Q: What does r2SCAN meta-GGA give for Cs2RbF3 (I4/mmm)?
A: The average electron effective mass is 0.45 m_0.

Q: What does r2SCAN meta-GGA give for tetragonal LaVO4?
A: The average electron effective mass is 1.30 m_0.